## SrCd2I6 (space group P-3m1), gap: HSE06, wavelength: 589, thickness: 500
an independent-particle absorption spectrum with spin-orbit coupling (PBE, with HSE06's shift) results
absorption coefficient at 589 nm with SOC: 0.00 per μm